Calculated properties

At the r²SCAN, against HSE06's band edges level, the O vacancy in lanthanum thulium oxide LaTmO<sub>3</sub> (Pnma, #62) (remark: 4f levels left out) shows an oxygen vacancy donor level below the conduction band minimum of 2.13 eV, an ionization energy of the deepest defect level, measured from the nearer band edge of 3.20 eV and an energy of the defect's acceptor level (E<sub>VBM</sub> = 0) of 5.52 eV.